First-principles data

Ge3N4 (I-43d), at 15 GPa / HSE06@PBE / calculated minimum direct energy gap 4.164 eV
TaInCl8 (No. 3), (010)-plane biaxial strain: +1.5% / PBE+D3(BJ) / calculated minimum direct energy gap 2.666 eV
ordered Sn0.5Ge0.5O2 (No. 82), fixed SnSiO4 cell / HSE06@PBE / calculated minimum direct energy gap 4.546 eV
TiZr2GeO8 (No. 8), under biaxial strain of -3.6% in the (010) plane, other dimensions fixed / LDA / calculated minimum direct energy gap 3.073 eV
2H-WSe2, (0001)-plane biaxial strain: -3% / GFN1-xTB (tight binding) / calculated minimum direct energy gap 1.844 eV; vs experiment: unstrained WSe2 (2H, P63/mmc): smallest direct gap = 1.71 eV (77 K, A exciton transition energy, exciton binding not added)
Al2GaPAs2 (No. 119), under an applied pressure of 2 GPa / PBE+D3 / calculated minimum direct energy gap 1.428 eV
InScO3 (No. 161), under biaxial strain of -4.5% in the (0001) plane, other dimensions fixed / PBE0 / calculated minimum direct energy gap 5.552 eV
ordered Ge0.5Si0.5O2 (No. 65), under uniaxial strain of +2% in the [100] direction, other dimensions fixed / r2SCAN / calculated minimum direct energy gap 3.237 eV